{"formula": "HfN (hafnium nitride)", "sg": "P63/mmc", "case": "along: 0 0 1", "xc": "DFT (r2SCAN)", "theoretical tensile strength along c [GPa]": 69.9, "tensile strain at maximum stress [%]": 26}
{"formula": "LaLiO2", "sg": "P4/mmm", "case": "along: 0 0 1", "xc": "DFT (r2SCAN)", "theoretical tensile strength along c [GPa]": 52.5, "tensile strain at maximum stress [%]": 36}
{"formula": "TaOs2", "sg": "I41/amd", "case": "along: 0 0 1", "xc": "DFT (r2SCAN)", "theoretical tensile strength along c [GPa]": 41.5, "tensile strain at maximum stress [%]": 18}
{"formula": "CuYbO2", "sg": "P4/mmm", "case": "along: 0 0 1", "xc": "DFT (r2SCAN)", "theoretical tensile strength along c [GPa]": 37.4, "tensile strain at maximum stress [%]": 44}
{"formula": "Nb3O7", "sg": "I4/mmm", "case": "along: 0 0 1", "xc": "DFT (r2SCAN)", "theoretical tensile strength along c [GPa]": 29.6, "tensile strain at maximum stress [%]": 24}